DFT results

r²SCAN predicts that the neutral point defect V<sub>S</sub> (site 2 of 3) in ordered InTe<sub>0.25</sub>S<sub>0.75</sub> (Pm, no. 6) (32-atom cell) has a mean outward relaxation of the nearest neighbours around the defect of -0.142 Å and a maximum host-atom displacement of 0.491 Å.

r²SCAN predicts that the neutral point defect V<sub>N</sub> in Hf<sub>8</sub>C<sub>5</sub>N<sub>3</sub> (R-3m, no. 166) (32-atom cell) has a mean outward relaxation of the nearest neighbours around the defect of 0.043 Å and a maximum host-atom displacement of 0.049 Å.